Calculated properties

When CuTeSeBr [#14] (temperature: 600, bands: hse06, carriers: holes, doping: 19) is calculated with AMSET without the carriers' screening of phonons (r2SCAN's bands fitted to HSE06's, with spin-orbit coupling), the mobility of holes at 600 K by AMSET is 2 cm²/(V s), the mobility of holes at 600 K by AMSET along the second-best axis is 1 cm²/(V s), the share of polar phonons in the pure crystal's scattering of holes at 600 K is 92 %, the rate at which polar phonons scatter holes in the pure crystal at 600 K is 290.2 per ps, the mobility with 10¹⁹ holes per cm³ at 600 K by AMSET is 2 cm²/(V s) and the conductivity with 10¹⁹ holes per cm³ at 600 K by AMSET is 3 S/cm.
When Ag<sub>2</sub>SiTe<sub>3</sub> [#36] (temperature: 600, bands: hse06, carriers: holes, doping: 19) is calculated with AMSET without the carriers' screening of phonons (r2SCAN's bands fitted to HSE06's, with spin-orbit coupling), the mobility of holes at 600 K by AMSET is 43 cm²/(V s), the mobility of holes at 600 K by AMSET along the second-best axis is 36 cm²/(V s), the share of polar phonons in the pure crystal's scattering of holes at 600 K is 87 %, the rate at which polar phonons scatter holes in the pure crystal at 600 K is 58.4 per ps, the mobility with 10¹⁹ holes per cm³ at 600 K by AMSET is 31 cm²/(V s) and the conductivity with 10¹⁹ holes per cm³ at 600 K by AMSET is 50 S/cm.
When CdTe [P6422] is calculated with AMSET without the carriers' screening of phonons (r2SCAN's bands fitted to HSE06's, with spin-orbit coupling), the mobility of holes at 600 K by AMSET is 24 cm²/(V s), the peak power factor with holes at 600 K by AMSET is 10.1 μW/(cm K²), the Seebeck coefficient with 10¹⁹ holes per cm³ at 600 K by AMSET is 362 μV/K, the peak figure of merit with holes at 600 K for an assumed lattice is 0.47, the mobility of holes at 600 K by AMSET along the second-best axis is 15 cm²/(V s) and the rate at which polar phonons scatter holes in the pure crystal at 600 K is 172.6 per ps.
We ran AMSET without the carriers' screening of phonons (r2SCAN's bands fitted to HSE06's, with spin-orbit coupling) on K<sub>2</sub>TlGaSn<sub>4</sub> [#9] (temperature: 600, bands: hse06, carriers: holes, doping: 19) and found that its mobility of holes at 600 K by AMSET is 180 cm²/(V s), its mobility of holes at 600 K by AMSET along the second-best axis is 183 cm²/(V s), its share of polar phonons in the pure crystal's scattering of holes at 600 K is 82 %, its rate at which polar phonons scatter holes in the pure crystal at 600 K is 17.0 per ps, its mobility with 10¹⁹ holes per cm³ at 600 K by AMSET is 133 cm²/(V s) and its conductivity with 10¹⁹ holes per cm³ at 600 K by AMSET is 214 S/cm.
When BaTaNbSe4 [Pbcm] (temperature: 600, bands: hse06, carriers: holes, doping: 19) is calculated with AMSET without the carriers' screening of phonons (r2SCAN's bands fitted to HSE06's, with spin-orbit coupling), the mobility of holes at 600 K by AMSET is 39 cm²/(V s), the mobility of holes at 600 K by AMSET along the second-best axis is 53 cm²/(V s), the share of polar phonons in the pure crystal's scattering of holes at 600 K is 95 %, the rate at which polar phonons scatter holes in the pure crystal at 600 K is 81.9 per ps, the mobility with 10¹⁹ holes per cm³ at 600 K by AMSET is 33 cm²/(V s) and the conductivity with 10¹⁹ holes per cm³ at 600 K by AMSET is 52 S/cm.
When Ga<sub>2</sub>Te<sub>5</sub> [#12] (temperature: 600, bands: hse06, carriers: holes, doping: 19) is calculated with AMSET without the carriers' screening of phonons (r2SCAN's bands fitted to HSE06's, with spin-orbit coupling), the mobility of holes at 600 K by AMSET is 21 cm²/(V s), the mobility of holes at 600 K by AMSET along the second-best axis is 19 cm²/(V s), the share of polar phonons in the pure crystal's scattering of holes at 600 K is 91 %, the rate at which polar phonons scatter holes in the pure crystal at 600 K is 149.7 per ps, the mobility with 10¹⁹ holes per cm³ at 600 K by AMSET is 19 cm²/(V s) and the conductivity with 10¹⁹ holes per cm³ at 600 K by AMSET is 30 S/cm.
When BiSbTe<sub>4</sub> [#156] (temperature: 600, bands: hse06, carriers: holes, doping: 19) is calculated with AMSET without the carriers' screening of phonons (r2SCAN's bands fitted to HSE06's, with spin-orbit coupling), the mobility of holes at 600 K by AMSET is 5 cm²/(V s), the mobility of holes at 600 K by AMSET along the second-best axis is 6 cm²/(V s), the share of polar phonons in the pure crystal's scattering of holes at 600 K is 80 %, the rate at which polar phonons scatter holes in the pure crystal at 600 K is 143.0 per ps, the mobility with 10¹⁹ holes per cm³ at 600 K by AMSET is 4 cm²/(V s) and the conductivity with 10¹⁹ holes per cm³ at 600 K by AMSET is 33 S/cm.
We ran AMSET without the carriers' screening of phonons (r2SCAN's bands fitted to HSE06's, with spin-orbit coupling) on CuHg<sub>2</sub>AlTe<sub>4</sub> [#121] (temperature: 600, bands: hse06, carriers: holes, doping: 19) and found that its mobility of holes at 600 K by AMSET is 28 cm²/(V s), its mobility of holes at 600 K by AMSET along the second-best axis is 28 cm²/(V s), its share of polar phonons in the pure crystal's scattering of holes at 600 K is 96 %, its rate at which polar phonons scatter holes in the pure crystal at 600 K is 118.8 per ps, its mobility with 10¹⁹ holes per cm³ at 600 K by AMSET is 24 cm²/(V s) and its conductivity with 10¹⁹ holes per cm³ at 600 K by AMSET is 39 S/cm.
When Y<sub>3</sub>NTe<sub>3</sub> [#14] is calculated with AMSET without the carriers' screening of phonons (r2SCAN's bands fitted to HSE06's, with spin-orbit coupling), the mobility of holes at 600 K by AMSET is 19 cm²/(V s), the peak power factor with holes at 600 K by AMSET is 3.1 μW/(cm K²), the Seebeck coefficient with 10¹⁹ holes per cm³ at 600 K by AMSET is 276 μV/K, the peak figure of merit with holes at 600 K for an assumed lattice is 0.16, the mobility of holes at 600 K by AMSET along the second-best axis is 14 cm²/(V s) and the rate at which polar phonons scatter holes in the pure crystal at 600 K is 185.8 per ps.
When CuZn2Au3Si2Te8 [P-4] (temperature: 600, bands: hse06, carriers: holes, doping: 19) is calculated with AMSET without the carriers' screening of phonons (r2SCAN's bands fitted to HSE06's, with spin-orbit coupling), the mobility of holes at 600 K by AMSET is 57 cm²/(V s), the mobility of holes at 600 K by AMSET along the second-best axis is 55 cm²/(V s), the share of polar phonons in the pure crystal's scattering of holes at 600 K is 95 %, the rate at which polar phonons scatter holes in the pure crystal at 600 K is 57.8 per ps, the mobility with 10¹⁹ holes per cm³ at 600 K by AMSET is 49 cm²/(V s) and the conductivity with 10¹⁹ holes per cm³ at 600 K by AMSET is 78 S/cm.
When MgTe<sub>8</sub> [#5] (temperature: 600, bands: hse06, carriers: holes, doping: 19) is calculated with AMSET without the carriers' screening of phonons (r2SCAN's bands fitted to HSE06's, with spin-orbit coupling), the mobility of holes at 600 K by AMSET is 27 cm²/(V s), the mobility of holes at 600 K by AMSET along the second-best axis is 28 cm²/(V s), the share of polar phonons in the pure crystal's scattering of holes at 600 K is 76 %, the rate at which polar phonons scatter holes in the pure crystal at 600 K is 85.1 per ps, the mobility with 10¹⁹ holes per cm³ at 600 K by AMSET is 25 cm²/(V s) and the conductivity with 10¹⁹ holes per cm³ at 600 K by AMSET is 40 S/cm.
When AgCuZn<sub>2</sub>Au<sub>2</sub>Si<sub>2</sub>Te<sub>8</sub> [#81] (temperature: 600, bands: hse06, carriers: holes, doping: 19) is calculated with AMSET without the carriers' screening of phonons (r2SCAN's bands fitted to HSE06's, with spin-orbit coupling), the mobility of holes at 600 K by AMSET is 64 cm²/(V s), the mobility of holes at 600 K by AMSET along the second-best axis is 61 cm²/(V s), the share of polar phonons in the pure crystal's scattering of holes at 600 K is 95 %, the rate at which polar phonons scatter holes in the pure crystal at 600 K is 56.0 per ps, the mobility with 10¹⁹ holes per cm³ at 600 K by AMSET is 51 cm²/(V s) and the conductivity with 10¹⁹ holes per cm³ at 600 K by AMSET is 81 S/cm.
We ran AMSET without the carriers' screening of phonons (r2SCAN's bands fitted to HSE06's, with spin-orbit coupling) on Ru<sub>2</sub>GeSi [#4] (temperature: 600, bands: hse06, carriers: holes, doping: 19) and found that its mobility of holes at 600 K by AMSET is 37 cm²/(V s), its mobility of holes at 600 K by AMSET along the second-best axis is 35 cm²/(V s), its share of polar phonons in the pure crystal's scattering of holes at 600 K is 92 %, its rate at which polar phonons scatter holes in the pure crystal at 600 K is 30.2 per ps, its mobility with 10¹⁹ holes per cm³ at 600 K by AMSET is 34 cm²/(V s) and its conductivity with 10¹⁹ holes per cm³ at 600 K by AMSET is 67 S/cm.
We ran AMSET without the carriers' screening of phonons (r2SCAN's bands fitted to HSE06's, with spin-orbit coupling) on PbSn<sub>2</sub>GeTe<sub>4</sub> [#6] and found that its mobility of holes at 600 K by AMSET is 81 cm²/(V s), its Seebeck coefficient with 10¹⁹ holes per cm³ at 600 K by AMSET is 265 μV/K, its mobility of holes at 600 K by AMSET along the second-best axis is 109 cm²/(V s), its rate at which polar phonons scatter holes in the pure crystal at 600 K is 75.1 per ps, its share of polar phonons in the pure crystal's scattering of holes at 600 K is 92 % and its conductivity with 10¹⁹ holes per cm³ at 600 K by AMSET is 123 S/cm.
We ran AMSET without the carriers' screening of phonons (r2SCAN's bands fitted to HSE06's, with spin-orbit coupling) on Au<sub>4</sub>WO<sub>5</sub> [#82] (temperature: 600, bands: hse06, carriers: holes, doping: 19) and found that its mobility of holes at 600 K by AMSET is 4 cm²/(V s), its mobility of holes at 600 K by AMSET along the second-best axis is 1 cm²/(V s), its share of polar phonons in the pure crystal's scattering of holes at 600 K is 64 %, its rate at which polar phonons scatter holes in the pure crystal at 600 K is 119.7 per ps, its mobility with 10¹⁹ holes per cm³ at 600 K by AMSET is 3 cm²/(V s) and its conductivity with 10¹⁹ holes per cm³ at 600 K by AMSET is 5 S/cm.
We ran AMSET without the carriers' screening of phonons (r2SCAN's bands fitted to HSE06's, with spin-orbit coupling) on AgCu<sub>3</sub>O<sub>2</sub> [#214] (temperature: 600, bands: hse06, carriers: holes, doping: 19) and found that its mobility of holes at 600 K by AMSET is 11 cm²/(V s), its mobility of holes at 600 K by AMSET along the second-best axis is 11 cm²/(V s), its share of polar phonons in the pure crystal's scattering of holes at 600 K is 88 %, its rate at which polar phonons scatter holes in the pure crystal at 600 K is 63.8 per ps, its mobility with 10¹⁹ holes per cm³ at 600 K by AMSET is 8 cm²/(V s) and its conductivity with 10¹⁹ holes per cm³ at 600 K by AMSET is 12 S/cm.